First-principles data

compound	space group	system	functional	remark	result
amorphous mixed oxide of indium, gallium and zinc in the atomic proportions 1:1:4	-	Zn atom (bonded to 5 O at 1.99 to 2.25 Å), melt-quench model no. 6, without defects	r²SCAN with semicore states	such values missed their lab check; a learned potential made the glass	quadrupole coupling C_Q of ⁶⁷Zn -12.3 MHz
AlN (P63mc) with Tl on 2.78% of the Al sites (1.3×10²¹ cm⁻³)	-	periodic array of neutral dopants, at the undoped r2SCAN lattice, no spin-orbit coupling	TASK on r²SCAN geometries	not checked against measurements	shift on doping of the lowest level into which the valence band edge splits -0.505 eV; spectral weight of the lowest level into which the valence band edge splits 13 %; shift on doping of the second-lowest level into which the valence band edge splits 0.047 eV; spectral weight of the second-lowest level into which the valence band edge splits 83 %
niobium(IV) carbide	Fm3̄m, No. 225	Be dissolved, chemical potentials bounded by the elemental phases or spontaneous vacancy formation, competing compounds not considered	r²SCAN	this method missed its lab check; this route is in doubt	equilibrium activation energy of diffusion by Nb vacancies, from its most stable site (Nb-rich) 6.69 eV; equilibrium activation energy of diffusion by C vacancies, from its most stable site (Nb-rich) 2.44 eV; equilibrium activation energy of diffusion by Nb vacancies, from its most stable site (C-rich) 6.50 eV; equilibrium activation energy of diffusion by C vacancies, from its most stable site (C-rich) 2.50 eV
silicon	-	Beᵢ, charge +1, spin 1/2, about D3d symmetry, nucleus: Si with 4 Si at 2.35 to 2.36 Å, 5.24 Å from the atom with the most spin, mean of 12 alike	HSE	the isotropic part lacks core polarization	isotropic ²⁹Si hyperfine coupling a -4.53 MHz; axial ²⁹Si hyperfine coupling b (A∥ = a + 2b) -0.64 MHz
amorphous mixed oxide of indium, gallium and zinc in the atomic proportions 2:1:2	-	Zn atom (bonded to 4 O; 3.17 Å from the defect) at interstitial H (charge -1; as a hydroxyl; nearest metals Zn at 2.6 Å, Zn at 2.7 Å, In at 2.7 Å, Ga at 3.0 Å and Zn at 3.2 Å)	HSE06 on r²SCAN geometries	such values missed their lab check; a learned potential made the glass; it may ionize in a larger cell; metals trap two of the electrons, and in HSE06 such forms are almost never as stable as charge +1; includes a lasting rearrangement of the glass	quadrupole coupling C_Q of ⁶⁷Zn 21.3 MHz
SnF₄(s)	I4/mmm	etch reaction SnF4(s) + NMe3(g) → SnF4(NMe3)(g)	ωB97M-V//r²SCAN+rVV10	only r2SCAN+rVV10 has a lab check's verdict	overall reaction energy per atom removed 0.41 eV
the gas-phase protolysis SiH(N(CH3)2)(NH2)2 + NH3 → Si(N(CH3)2)(NH2)3 + H2	-	-	PBE0-D3(BJ)//ωB97X-D3(BJ)	-	reaction enthalpy at 298 K -54.3 kJ/mol
gas-phase ligand exchange Ti(CH3)2Cp2 + Si2H6 → TiH(CH3)Cp2 + CH3SiH2SiH3	-	-	transition-state theory with Eckart tunneling on PBE0-D3(BJ)//ωB97X-D3(BJ)	not checked against measurements	log10 of the rate constant in cm³ molecule⁻¹ s⁻¹ (100 °C, high-pressure limit) -31.0; log10 of the rate constant in cm³ molecule⁻¹ s⁻¹ (200 °C, high-pressure limit) -27.8; log10 of the rate constant in cm³ molecule⁻¹ s⁻¹ (300 °C, high-pressure limit) -25.7; log10 of the rate constant in cm³ molecule⁻¹ s⁻¹ (400 °C, high-pressure limit) -24.1
ordered Ga₀.₇₅Al₀.₂₅P	P4̄3m, No. 215	Ge_Ga, ordered alloy, chemical potentials referenced to the elemental phases	HSE	not checked against measurements	formation energy with Fermi level in mid gap 1.18 eV; most stable charge with Fermi level in mid gap 1 e; formation energy with Fermi level at valence band top (charge +1) 0.04 eV; formation energy with Fermi level at valence band top (charge 0) 2.10 eV
amorphous phase of Mo₃₆Si₂₄C₄₀	-	generated by melt quenching	GGA-PBEsol	some light atoms bonded to each other; a learned potential made the glass	typical distance from Si to the nearest Si 2.53 Å; typical distance from Si to the nearest Mo 2.50 Å; typical distance from Si to the nearest C 1.92 Å; typical distance from Mo to the nearest Mo 2.78 Å; typical distance from Mo to the nearest C 2.08 Å; typical distance from C to the nearest C 1.81 Å
surface-hydroxylated α-Al₂O₃(11̄02) with both non-bridging (4.1 nm⁻²) and bridging (4.1 nm⁻²) OH	-	gain peak (mostly the bend of OH bonded to three Al; the 3rd highest in wavenumber of 3 such) in the infrared difference spectrum (after less before, reacting groups only, field normal to the surface, 20 cm-1 line width) of the step O-H* + HfCl4 → O-HfCl3* + HCl, lateral cell size 1.2 nm²	r²SCAN+rVV10	not checked against measurements; the product may have lower forms	infrared intensity gained (per cell, as that of one line of the same height) 4.5 km/mol
hydroxylated wurtzite ZnO(0001), with 5.6 bridging OH per nm²	-	recoil ejection of OH from the surface, kick along the outward normal to the group OH as a whole, which has 3 O-Zn bonds to the surface and whose O lies 0.96 Å below the highest atom, 1.08 nm² cell at 0 K	HSE06 on r²SCAN geometries	not checked against measurements; not converged with the k-mesh	frozen-atom removal energy (to take neutral OH far away with every atom frozen) 4.27 eV
β-Si3N4(0001) with 6.0 OH and 6.0 NH per nm²	-	etch step (*N)Si(OH)3 + H2O(g) → *NH + Si(OH)4(g) (H2O breaking the last Si-N back bond; once the site has reacted with 2 H2O), 1.50 nm² cell	r²SCAN+rVV10	the reference surface relaxed to a lower form; the surface is metastable, as it has a lower form	change in the cell's outward dipole (at the transition state, from the surface before the step) 0.06 e Å; change in the cell's outward dipole (after the step, with any gaseous product gone, from the surface before the step) 0.03 e Å
the gas-phase ligand exchange Ta(C2H5)(CH3)3Cl + Zn(C2H5)2 → Ta(C2H5)2(CH3)3 + Zn(C2H5)Cl	-	-	transition-state theory with Eckart tunneling on PW6B95-D3(BJ)//ωB97X-D3(BJ)	not checked against measurements	log10 of the rate constant in cm³ molecule⁻¹ s⁻¹ (100 °C, high-pressure limit) -20.2; log10 of the rate constant in cm³ molecule⁻¹ s⁻¹ (200 °C, high-pressure limit) -19.9; log10 of the rate constant in cm³ molecule⁻¹ s⁻¹ (300 °C, high-pressure limit) -19.6; log10 of the rate constant in cm³ molecule⁻¹ s⁻¹ (400 °C, high-pressure limit) -19.3
MoC	P-6m2	Au migration by the vacancy mechanism, on Mo's site, paired with a vacancy of Mo, rich limits set by the pure elements or spontaneous vacancies, ignoring other compounds	PBEsol on r²SCAN geometries	the same calculation in r2SCAN missed its lab check; diffusion in real samples may be far faster	activation energy of diffusion with equilibrium vacancies (Mo-rich) 8.92 eV; activation energy of diffusion with equilibrium vacancies (C-rich) 8.47 eV
amorphous mixed oxide of indium, gallium and zinc in the atomic proportions 3:2:1	-	O atom (bonded to 2 In, 1 Ga and 1 Zn; 3.98 Å from the defect) at interstitial H (charge +1; as a hydroxyl; nearest metals Ga at 2.4 Å, In at 2.6 Å, Ga at 2.7 Å, Ga at 3.1 Å and Ga at 3.2 Å)	HSE06 on r²SCAN geometries	such values missed their lab check; a learned potential made the glass; includes a lasting rearrangement of the glass	quadrupole coupling C_Q of ¹⁷O 5.05 MHz
ordered Hf₀.₅Zr₀.₅O₂	Pc, No. 7	V_O-Al_Zr complex, polar orthorhombic phase, Hf and Zr in alternate (001) planes, charge 0, spin 1/2, on the O site with 2 Hf and 2 Zr at a mean 2.19 Å, about C1 symmetry, nucleus: Hf with 6 O at 2.03 to 2.23 Å, 3.52 Å from the atom with the most spin	r²SCAN on HSE06 geometries	hardly checked against measurements for such a metal; the isotropic part lacks core polarization	isotropic ¹⁷⁷Hf hyperfine coupling a 84.3 MHz; axial ¹⁷⁷Hf hyperfine coupling b (A∥ = a + 2b) 9.94 MHz
the reaction cyclo[C(CHCH2)CH(O)CHCHCH]* + O* → cyclo[C(CHCH)CH(O)CHCHCH]* + OH* on Rh(100)	-	-	optB88-vdW//rev-vdW-DF2	not checked against measurements	reaction energy (each species adsorbed separately) 0.02 eV
(100) surface of HfF₄	-	reaction Hf(THF)2* + 4 F* → Hf vacancy + HfF4(THF)2(g) at a top Hf atom (originally bonded to 6 F), lateral cell area of 1.52 nm²	r²SCAN+rVV10	not checked against measurements	desorption energy of the etch product 4.42 eV
otherwise H-covered Ge(001) with a (2×1) reconstruction	-	reaction F* + H* → HF(g) (recombinative desorption) at neighbouring atoms of two dimers in one row (Ge-F and Ge-H), 2.56 nm² slab cell	r²SCAN+rVV10	-	zero-point correction to the activation barrier -0.09 eV; zero-point correction to the reaction energy (to the separated products) -0.02 eV
the reaction Mo(N(CH3)2)3(NH2)* + H* → Mo(N(CH3)2)2(NH2)* + HN(CH3)2* on Mo/N-terminated β-Mo2N(001)	-	-	harmonic transition-state theory on optB88-vdW//rev-vdW-DF2	the same calculation in rev-vdW-DF2 missed its lab check on barriers; the saddle is only one stage's, and another may be higher; DFT didn't follow the whole path	log10 of the forward rate constant in s⁻¹ (200 °C, per site at unit coverages) -6.1; log10 of the forward rate constant in s⁻¹ (300 °C, per site at unit coverages) -2.7; log10 of the forward rate constant in s⁻¹ (400 °C, per site at unit coverages) -0.4; log10 of the backward rate constant in s⁻¹ (300 °C, per site at unit coverages) -3.8
Ta at the Σ9 (221)[1-10] symmetric tilt grain boundary in fcc Ir	-	one solute atom per 0.89 nm²	GGA-PBEsol	only its sign in r2SCAN was checked against measurements	Rice-Wang change in the work of separation per solute atom (negative if embrittling) (solute at its most stable site on either fracture surface) -0.23 eV
Ge_Ta in a-Ir₄₅Ta₅₅	-	averaged over sites	r²SCAN	not checked against measurements; a learned potential made the glass; some hops end in hardly any well; only 2 sites gave a value; sites were chosen for an easy hop of the host's atom	barrier to hop into a neighbouring Ta vacancy 0.31 eV
Al₃O₃N glass	-	reaction Al-O + H2 → Al-H + H-O of one molecule with one Al-O bond, at one Al–O bond (1.74 Å) chosen for its low-lying transition state, where the attacked Al has 3 O and 1 N neighbors and the leaving O has 3 Al, at 117° and 126° to the bond	r²SCAN+rVV10	barely checked against measurements; a learned potential made the glass; probably about 0.2 eV too low, to judge by coupled cluster on molecules; the search is unsure in glasses with a metal; the attacked bond doesn't fully break	transition-state energy (relative to the free gas and the empty glass) 1.30 eV; activation barrier (from the molecule's lowest state beside the bond) 0.71 eV
single Au adatom on the Ag(110) surface	-	-	transition-state theory on RPBE with r²SCAN+rVV10's prefactor	the same calculation in r2SCAN+rVV10 missed its lab check on barriers	rate per path of hopping in the easiest direction (25 °C) 9.3e+06 s⁻¹; rate per path of hopping in the easiest direction (100 °C) 1e+08 s⁻¹; rate per path of hopping in the easiest direction (250 °C) 1.6e+09 s⁻¹; rate per path of hopping in the easiest direction (400 °C) 7.2e+09 s⁻¹
Ru	P63/mmc	in tension along [2-1-13], other stresses relaxed	r²SCAN	not checked against measurements; approximate; only a few wavevectors were tested	true stress at the first instability (by a soft phonon) 22.4 GPa; engineering tensile strain at the first instability 5.2 %
bare GaN(101̄0) surface	-	ordered monolayer of the amine C8H19N (R-NH2 → RNH2*, R = octyl), 4.06 molecules per square nanometre, with 2 in the computational cell	BEEF-vdW on rev-vdW-DF2 geometries	not checked against measurements; protons moved, so the layer isn't quite the equation's product	reaction energy per molecule (from the uncoated surface and the gas, negative if favourable) -2.06 eV
[WOF₅(OH)]³⁻ in aqueous solution	-	pentagonal bipyramidal, doublet	B3LYP-D4/C-PCM with no outer waters	-	highest harmonic wavenumber 3762 cm-1
NiF₂(s)	P42/mnm	etch reaction NiF2(s) + 2 H(Me2amd)(g) → Ni(Me2amd)2(g) + 2 HF(g) (Me2amd = N,N'-dimethylacetamidinate)	r²SCAN+rVV10	-	overall reaction energy per atom removed 2.71 eV
ZnTe (F-43m) with P on 6.25% of the Te sites (1.1×10²¹ cm⁻³)	-	periodic array of neutral dopants, at the undoped r2SCAN+rVV10 lattice, no spin-orbit coupling	LAK on r²SCAN geometries	not checked against measurements	energy of the conduction valley at L relative to the band edge (undoped host) 0.256 eV; change on doping in the energy of the conduction valley at L relative to the band edge 0.043 eV
In₂O₃ in the amorphous phase	-	In atom (bonded to 6 O at 2.06 to 2.47 Å), melt-quench model no. 5, without defects	r²SCAN with semicore states	such values missed their lab check, which had only other elements; a learned potential made the glass	quadrupole coupling C_Q of ¹¹⁵In 293 MHz
gaseous SeCl(NHtBu)⁻	-	doublet, in loosely held pieces, anion of: (tert-butylamido)chloroselenium	ωB97X-D3(BJ)	-	Hirshfeld charge on the Se atom -0.15 e; Hirshfeld charge on the Cl atom -0.71 e; Hirshfeld spin population on the Se atom 0.61; Hirshfeld spin population on the Cl atom 0.00